First-principles data

crystal  space group  functional  volume [Å³/atom]
orthorhombic Mo₂Si₃C₅  #44  r2SCAN  11.5